Calculated properties

transition-state theory on r2SCAN+rVV10 gives the reaction Ti(NMe2)3* → Ti(NMe2)2* + NMe2* (further dissociation; following Ti(NMe2)4 → Ti(NMe2)3* + NMe2*; the grafted Ti is bonded to four W of the surface) on clean W(110) (1.13 nm² cell) (remark: not checked against measurements) a log10 of the rate coefficient for crossing the barrier, in s⁻¹, at 100 °C of 7.9, a log10 of the rate coefficient for crossing the barrier, in s⁻¹, at 200 °C of 9.0, a log10 of the rate coefficient for crossing the barrier, in s⁻¹, at 300 °C of 9.6 and a log10 of the rate coefficient for crossing the barrier, in s⁻¹, at 400 °C of 10.1.

HISS gives a tantalum substitutional on germanium (Ta_Ge) in rutile GeO2 (P42/mnm, No. 136) (net spin 0 μB at charge +1 and 1 μB at charge 0) (remark: such values missed their lab check) an emission linewidth at 0 K for hole capture by the 0 charge state of 0.59 eV.

PBEsol on HSE06 geometries gives a calcium–silicon defect pair (Ca_Al–Si_Al) in corundum (Al2O3) (charge -1, spin 1/2, about C1 symmetry, nucleus: Ca with 6 O at 2.06 to 2.29 Å, part of the defect, 3.1 Å from the atom with the most spin) (remark: this charge is never the stable one) a calcium-43 NQCC of -4.21 MHz and a N↑ − N↓ in the atom's Voronoi cell of 0.001 electrons.

PBEsol ΔSCF on r2SCAN geometries predicts that Al on Zr's site next to Y on Zr's site in monoclinic ZrO2 (P21/c) (charge -2, atom: Al with 6 O at 1.87 to 2.11 Å, part of the defect) (remark: such values missed their lab check, which had only other elements) has an Al 2p core-level binding energy shift relative to substitutional Al on the Zr site in charge state -1 of -0.32 eV.

DFT (r2SCAN) predicts that a Zn atom (bonded to 4 O at 1.94 to 2.03 Å) in amorphous 2:1:2 indium-gallium-zinc oxide (defect-free, quenched sample 5) (remark: such values missed their lab check; a learned potential made the glass) has a ⁶⁷Zn NQCC (C_Q) of 26.3 MHz and a quadrupole asymmetry parameter η of 0.20.

DFT (PBEsol) gives the band of the Mo-Cl stretch of Cl bonded to Mo (one mode per cell) at the reacting site after the step MoO2Cl2 → MoO2Cl* + Cl* on pristine bixbyite In2O3(111) (1.8 nm² cell) (remark: not checked against measurements; other bonds also changed, which the equation doesn't show; the product may have lower forms) an infrared intensity I⊥ (per cell, field perpendicular to the surface plane) of 65 km/mol.

TASK gives Ge_Al near the a-Al2O3/a-InGa3Zn2O8 interface (0.1 Å into the amorphous InGa3Zn2O8 from interface 1, at a site bonded to 5 O) (remark: one site in one model; shallow levels aren't counted) a stable defect charge from VBM to CBM of amorphous InGa3Zn2O8 of 1 e.

DD-RSH-CAM gives a chromium substitutional on gallium (Cr_Ga) in ordered Ga0.75Al0.25P (P-43m, No. 215) (an ordered alloy) (remark: this method missed its lab check) a highest stable charge state of 1 e.

optB86b-vdW on r2SCAN geometries predicts that Ca migration by the vacancy mechanism in NbC (Fm-3m) (on Nb's site, paired with a vacancy of Nb) (remark: not checked against measurements) has a binding energy of the solute–vacancy pair (positive values mean binding) of -0.08 eV.

r2SCAN molecular dynamics gives one impact of a neutral 50 eV Ar atom on Si(100)-(2×1) with H-saturated dimers (1 H on each dimer Si) (incident at 55° from the normal, on a line that passes 1.74 Å from H 1.4 Å above the top and 0.54 Å from H 1.4 Å above the top, slab at 0 K, depths below the host's highest atom, negative above it) (remark: one trajectory, not a mean) a kinetic energy of the substrate at t = 26.1 fs of 0.35 eV, a kinetic energy of the substrate at t = 30.4 fs of 2.22 eV, a kinetic energy of the substrate at t = 38.3 fs of 6.15 eV, a kinetic energy of the substrate at t = 55.4 fs of 11.47 eV, a kinetic energy of the substrate at t = 87.4 fs of 6.98 eV and a kinetic energy of the substrate at t = 134.7 fs of 8.81 eV.

RPBE predicts that GaSb (F-43m, No. 216) (in tension along [210], other stresses relaxed) (remark: the same calculation in r2SCAN missed its lab check) has an ideal tensile strength (first maximum of the true stress) of 8.09 GPa.

DD-r2SCAN predicts that a phosphorus–vacancy defect pair (P_Si–V_Si) in 4H-SiC (P63mc, No. 186) (on the hexagonal site of Si and the quasi-cubic site of Si, net spin 1 μB at charge -2 and 0 μB at charge -3) (remark: such values missed their lab check) has an emission linewidth at 0 K for hole capture by the -3 charge state of 0.40 eV.

DFT (r2SCAN) predicts that an antimony substitutional on lanthanum (Sb_La) in A-type La2O3 (net spin 0 μB at charge +2 and 1 μB at charge +1, in a metastable form at charge +2) (remark: one charge is never the lowest (negative U); the host also self-traps holes; such energies were too low in their lab check) has an Eem^vert (h⁺ capture, initial q = +1) of 0.07 eV and a vertical optical transition energy for hole ionization at q = +2 of 2.53 eV.

HSE06 on r2SCAN+rVV10 geometries predicts that wurtzite AlN with Zn on 8.33% of the cation sites and Hf on 8.33% of the cation sites ((0001) film at +3% biaxial strain, one quasi-random Al40Zn4Hf4N48 cell, uniform polarization reversal through the layered hexagonal structure) has a calculated energy band gap (at the transition state) of 3.39 eV.

r2SCAN+rVV10 predicts that the reaction Si-O + NH3 → Si-NH2 + H-O of one molecule with one Si-O bond in amorphous Zn2SiO4 (at one 1.65 Å bond picked for a low product, with the attacked Si bonded to 4 O, and the leaving O to 1 Si and 2 Zn at angles of 119° and 123° to the bond) (remark: a learned potential made the glass; other bonds change too; rough, as the saddle's unstable mode wasn't resolved) has a transition-state ΔZPE with respect to the free molecule and the bare glass of 0.12 eV.

hybrid DFT (HSE06) gives interstitial H atom in the vicinity of the a-Al2O3/a-Si3N4 interface (4.6 Å into the amorphous Al2O3 from interface 1, bonded to 1 O at charge +1, bonded to 1 Al at charge -1, Fermi level at the VBM of amorphous Si3N4, against H2 molecules) (remark: one site in one model; not checked against measurements) a defect formation energy E_f for q = -1 of 1.56 eV.

optB88-vdW//rev-vdW-DF2 predicts that HCl* → Cl* + H* on Cl-precovered Rh(211) (5.6 Cl atoms/nm²) (1.07 nm² cell) (remark: the same calculation in rev-vdW-DF2 missed its lab check on clean surfaces' barriers) has an intrinsic activation energy of the surface step, from the adsorbed reactant of 0.12 eV and a reverse activation energy relative to the separately adsorbed products of 0.57 eV.

ωB97M-V//ωB97X-D3(BJ) predicts that gaseous Y(OEt)3 (name: triethoxoyttrium) has a proportion of Y 5s character in the extra electron's orbital in the optimised anion structure of 45 %, a proportion of Y 4d character in the extra electron's orbital in the optimised anion structure of 18 %, a fraction of the relaxed anion's excess-electron orbital outside the occupied free-atom shells of 34 % and an RMS radius of the excess-electron orbital in the relaxed anion of 2.8 Å.

DFT (PBEsol) predicts that Co (P63/mmc, No. 194) (in tension along [10-11], other stresses relaxed) has a transverse strain along [-12-10] at 1% tensile strain of -0.3 %, a transverse strain along [-12-10] at 2.5% tensile strain of -0.6 %, a transverse strain along [-12-10] at 5% tensile strain of -1.0 %, a transverse strain along [-12-10] at 6.2% tensile strain of -1.2 %, a transverse strain along [-12-10] at 7.5% tensile strain of -1.1 % and a transverse strain along [-12-10] at 8.1% tensile strain of -0.9 %.

HSE06 on r2SCAN geometries predicts that an In atom (with a share of the trapped electrons; neighbours O at 2.13, 2.25, 2.26 and 2.40 Å; nearest metal In at 2.89 Å; 1.94 Å from the defect) at an O vacancy with one H 3.7 Å away (charge -1; as H on metal; the missing O was bonded to 3 In; the metals nearest to the vacant site are In at 1.9 Å, In at 2.0 Å, In at 2.4 Å, In at 2.7 Å and Zn at 4.0 Å) in amorphous In-Zn oxide (In:Zn = 5:1) (remark: such values missed their lab check, which had only other elements; a learned potential made the glass; the structure isn't a minimum in HSE06; it may ionize in a larger cell; metals trap two of the electrons, and in HSE06 such forms are almost never as stable as charge +1) has an indium-115 quadrupolar coupling C_Q of -239 MHz and a quadrupole asymmetry parameter η of 0.78.

r2SCAN-D4//ωB97X-D3(BJ) gives the gas-phase dissociative electron attachment e⁻ + SbMe2(NEtMe) → SbMe2⁻ + NEtMe (remark: not checked against measurements) a thermodynamic energy threshold E_thr at 0 K of 1.19 eV.

hybrid DFT (HSE06) predicts that N_O with added H near the a-Al2O3/a-InGaZnO4 interface (6.5 Å into the amorphous InGaZnO4 from interface 1) (remark: one site in one model; includes a wider rearrangement of the stack; an unsure charge correction; its depth differs with its charge; the passivant doesn't stay bonded at the defect; not checked against measurements) has an energy change on passivation, atoms exchanged with H2 molecules, Fermi level at midgap of amorphous InGaZnO4 (negative if exothermic) of -1.25 eV.

PBEsol on HSE06 geometries predicts that Ru on Al's site in wurtzite AlN (P63mc) (charge -1, spin 1, about C3v symmetry) (remark: the ground state is unsure) has a net unpaired spin on all aluminum atoms combined of 0.19 electrons, a net unpaired spin on all nitrogen atoms combined of 0.50 electrons and a net unpaired spin on all ruthenium atoms combined of 1.30 electrons.

hybrid DFT (HSE06) gives a vacant O site near the interface of orthorhombic-phase HfO2(100) on amorphous SiO2 (4.5 Å into the orthorhombic HfO2 from interface 2, at a site bonded to 3 Hf) (remark: one site in one model; a metastable level; this method missed its lab check) a vertical 0 → -1 transition level above the valence band maximum of orthorhombic HfO2 of 6.15 eV, a Franck-Condon shift in the final state of the 0 → -1 charge transition of 0.81 eV, a vertical -1 → 0 transition level above the valence band maximum of orthorhombic HfO2 of 4.42 eV, a Franck-Condon shift in the final state of the -1 → 0 charge transition of 0.92 eV and a configuration coordinate displacement ΔQ for the 0/-1 transition of 3.0 amu^½ Å.

hybrid DFT (HSE06) predicts that a cobalt substitutional on zinc (Co_Zn) in ordered inverse spinel Zn2SnO4 (P4122, No. 91) (on the 4a site with 6 O neighbours at a mean 2.13 Å) (remark: this charge state isn't settled) has a Co–O nearest-neighbour bond length for charge +2 of 1.88 Å, an off-center displacement of Co (charge state +2) of 0.11 Å, a Co–O nearest-neighbour bond length for charge +1 of 1.93 Å, an off-center displacement of Co (charge state +1) of 0.12 Å, a Co–O nearest-neighbour bond length for charge 0 of 2.07 Å and an off-center displacement of Co (charge state 0) of 0.05 Å.

G0W0@ωB97X-D3(BJ)//ωB97X-D3(BJ) gives gaseous nPrOH (name: 1-propanol) an electron binding energy of occupied level 1, numbered downward from the highest with degenerate levels taken together of 10.8 eV, an electron binding energy of occupied level 2, numbered downward from the highest with degenerate levels taken together of 12.0 eV, an electron binding energy of occupied level 3, numbered downward from the highest with degenerate levels taken together of 12.5 eV, an electron binding energy of occupied level 4, numbered downward from the highest with degenerate levels taken together of 12.8 eV, an electron binding energy of occupied level 5, numbered downward from the highest with degenerate levels taken together of 13.6 eV and an electron binding energy of occupied level 6, numbered downward from the highest with degenerate levels taken together of 14.9 eV.

rev-vdW-DF2//r2SCAN+rVV10 predicts that the reaction SiH2Cl2(g) → SiHCl2* + H* (dissociative adsorption; SiHCl2 goes to the B atom and H to the Ge atom) at the two atoms of one dimer (bare Ge and bare B) on clean (001) surface of germanium with 2×1 periodicity (2.56 nm² cell) (remark: r2SCAN+rVV10 missed its lab check on barriers; a higher saddle may lie on the way; one fragment hasn't reached its own site; the saddle covers only a later part of the step) has an activation energy from the start of the reaction path of 0.36 eV and a transition state energy with respect to the isolated reactants of -0.36 eV.

transition-state theory with Eckart tunneling on CCSD(T)//ωB97X-D3(BJ) predicts that the gas-phase abstraction MoCl4 + SiCl3 → MoCl3 + SiCl4 (remark: not checked against measurements; overstated, as the saddle lies below the reactants; its basis overbinds saddles with such heavy atoms, so the barrier is probably too low) has a log₁₀ of the rate coefficient in cm³ molecule⁻¹ s⁻¹ at 100 °C in the high-pressure limit of -14.0, a log₁₀ of the rate coefficient in cm³ molecule⁻¹ s⁻¹ at 200 °C in the high-pressure limit of -14.3, a log₁₀ of the rate coefficient in cm³ molecule⁻¹ s⁻¹ at 300 °C in the high-pressure limit of -14.5 and a log₁₀ of the rate coefficient in cm³ molecule⁻¹ s⁻¹ at 400 °C in the high-pressure limit of -14.6.

PBE0-D3(BJ)/SMD//B3LYP-D4 predicts that the aqueous cleavage of the Si-O bond of Si(OH)2-O in the ring Si(OH)2O(SiH2O)2 (a cluster model of strained SiO2) by two HF (3 further explicit waters, etchant at 1 mol/L, its parts already together, associative path) (remark: this method missed its lab check) has an effective activation Gibbs energy at 25 °C (maximum rise above the lowest preceding minimum, reactants included) of 55.1 kJ mol⁻¹ and a base-10 logarithm of the per-bond Eyring rate in s⁻¹ at 25 °C and a pre-associated etchant concentration of 1 mol L⁻¹ of 3.1.

DFT (r2SCAN) gives V_O–S complex near the a-HfO2/a-In2O3 interface (0.0 Å into the amorphous HfO2 from interface 1) (remark: one site in one model; one charge is only metastable; the glass itself may hold the carrier; the same calculation in HSE06 missed its lab check) an ε(+2/+1) − E_VBM, a-In2O3 of 1.33 eV.

r2SCAN on r2SCAN+rVV10 geometries gives reacted SiMe3Cl (split into C3H9Si (on O) and Cl (on Y)) on hydroxylated bixbyite Y2O3(111), with 3.1 bridging OH per nm² (coverage 0.52 per nm²) (remark: other products may be lower) a ΔE_vac (adsorbate-covered minus adsorbate-free surface) of 0.31 eV.

PBEsol with a finer k-mesh on r2SCAN+rVV10 geometries gives a wurtzite Ga0.67Sc0.33N(0001) film sandwiched between N-terminated HfN(111) electrodes under short-circuit conditions (8 cation planes thick, ordered alloy with zigzag chains of the rarer cation, rock-salt HfN strained to fit the film, abrupt single-domain model) (remark: the same calculation in r2SCAN+rVV10 missed its lab check; an electrode reconstructed; includes any change in the interface's bonding) an n-type Schottky barrier for P away from the electrode relative to P toward it of 1.42 eV.